V3HfN4 [I4/mmm, #139] was studied in MACE-MPA-0 (machine-learned potential) (remark: without LO-TO splitting), where its highest phonon wavenumber at q = 0 (without LO–TO splitting) equals 551 cm⁻¹.

Within PET-OMat-S (machine-learned potential), GaCuRhTi [F-43m, #216] (under biaxial strain of +2.4% in the (111) plane, other dimensions fixed) (remark: without LO-TO splitting) is found to have a highest phonon wavenumber at q = 0 (without LO–TO splitting) of 210 cm⁻¹.

Within PET-OMat-S (machine-learned potential), SnPb4STe4 [R-3m, #166] (remark: without LO-TO splitting) is found to have a highest phonon wavenumber at q = 0 (without LO–TO splitting) of 185 cm⁻¹.

Within PET-OMat-S+D3(BJ) (machine-learned potential), HfAg2I6 [R-3, #148] (remark: without LO-TO splitting) is found to have a highest phonon wavenumber at q = 0 (without LO–TO splitting) of 142 cm⁻¹.

Mg2YSbO6 [R3, #146] (with the lattice vectors of YCd2SbO6) was studied in r²SCAN (remark: without LO-TO splitting), where its highest phonon wavenumber at q = 0 (without LO–TO splitting) equals 620 cm⁻¹.

1T-NbSe2 [P-3m1] (+0.75% uniaxial strain along [1-100]) was studied in r2SCAN+D3(BJ) (remark: without LO-TO splitting), where its highest phonon wavenumber at q = 0 (without LO–TO splitting) equals 309 cm⁻¹.

Within PBEsol, Al4N3P [P3m1, #156] (under 9 GPa) (remark: without LO-TO splitting) is found to have a highest phonon wavenumber at q = 0 (without LO–TO splitting) of 783 cm⁻¹.

Ni2AgZn [Fm-3m] (at 16 GPa) was studied in HISS (remark: without LO-TO splitting), where its highest phonon wavenumber at q = 0 (without LO–TO splitting) equals 277 cm⁻¹.

Sc2TeS [R3m, #160] (under biaxial strain of +2% in the (11-20) plane, other dimensions fixed) was studied in PET-OMat-S (machine-learned potential) (remark: without LO-TO splitting), where its highest phonon wavenumber at q = 0 (without LO–TO splitting) equals 306 cm⁻¹.

WGe [P213, #198] was studied in HSE06 (remark: without LO-TO splitting), where its highest phonon wavenumber at q = 0 (without LO–TO splitting) equals 301 cm⁻¹.

PbZrBa2O6 [Fm-3m, #225] (-1% strain applied along the [111] axis) was studied in PBEsol (remark: without LO-TO splitting), where its highest phonon wavenumber at q = 0 (without LO–TO splitting) equals 752 cm⁻¹.

Within r²SCAN, CuSr2O4 [I4/mmm, #139] (under 16 GPa) (remark: without LO-TO splitting) is found to have a highest phonon wavenumber at q = 0 (without LO–TO splitting) of 695 cm⁻¹.

LiIrO2 [P-3m1] was studied in r2SCAN+D3(BJ)-ATM (remark: without LO-TO splitting), where its highest phonon wavenumber at q = 0 (without LO–TO splitting) equals 525 cm⁻¹.

Ti3ZrHf2N6 [C2/m, #12] (-0.8% strain applied along the [100] axis) was studied in r²SCAN (remark: without LO-TO splitting), where its highest phonon wavenumber at q = 0 (without LO–TO splitting) equals 552 cm⁻¹.

ZnMg3Te4 [P-43m, #215] ((111) plane strained biaxially by +4.5%) was studied in r²SCAN (remark: without LO-TO splitting), where its highest phonon wavenumber at q = 0 (without LO–TO splitting) equals 260 cm⁻¹.

Within AM05, Heusler GaFe2Cr [Fm-3m, #225] (remark: without LO-TO splitting) is found to have a highest phonon wavenumber at q = 0 (without LO–TO splitting) of 291 cm⁻¹.

Within PBEsol, WAlScO6 [P312, #149] (remark: without LO-TO splitting) is found to have a highest phonon wavenumber at q = 0 (without LO–TO splitting) of 814 cm⁻¹.

Within EAM (force field), PtPdTi6 [Pm-3, #200] ((110) plane strained biaxially by +2.25%) (remark: without LO-TO splitting) is found to have a highest phonon wavenumber at q = 0 (without LO–TO splitting) of 411 cm⁻¹.

Within HSE06, La2YFe3Si6 [C2/m] (+3.38% shear strain between [100] and [010]) (remark: without LO-TO splitting) is found to have a highest phonon wavenumber at q = 0 (without LO–TO splitting) of 416 cm⁻¹.

NiMn2Co [P4/mmm, #123] (with the lattice vectors of CoPt2Ni) was studied in r²SCAN (remark: without LO-TO splitting), where its highest phonon wavenumber at q = 0 (without LO–TO splitting) equals 281 cm⁻¹.

PbCu2MgTe4 [I-42m, #121] was studied in PBEsol (remark: without LO-TO splitting), where its highest phonon wavenumber at q = 0 (without LO–TO splitting) equals 271 cm⁻¹.

Within r²SCAN, thallium hexafluoroantimonate (TlSbF6) [R-3, #148] (remark: without LO-TO splitting) is found to have a highest phonon wavenumber at q = 0 (without LO–TO splitting) of 629 cm⁻¹.

Within r²SCAN, AlInBaTe4 [P4/nbm, #125] (remark: without LO-TO splitting) is found to have a highest phonon wavenumber at q = 0 (without LO–TO splitting) of 319 cm⁻¹.

Within PET-MAD-S 1.6 (machine-learned potential), Al2In5As4P3 [R3m, #160] (remark: without LO-TO splitting) is found to have a highest phonon wavenumber at q = 0 (without LO–TO splitting) of 430 cm⁻¹.